First-principles data

With r2SCAN ΔSCF, we obtain for a Ga atom (with a share of the trapped electrons; neighbours O at 1.87, 1.90 and 1.92 Å; nearest metal Zn at 2.51 Å; 1.81 Å from the defect) at an O vacancy (charge 0; the missing O was bonded to 1 In, 1 Ga and 1 Zn; nearest metals Zn at 1.6 Å, Ga at 1.8 Å, In at 2.5 Å, Zn at 2.6 Å and In at 3.1 Å) in low-density a-InGaZnO4 model with ρ = 5.24 g·cm⁻³ (remark: not checked against measurements; a learned potential made the glass) a Ga 2p binding energy relative to the average for gallium in the defect-free film of -0.53 eV.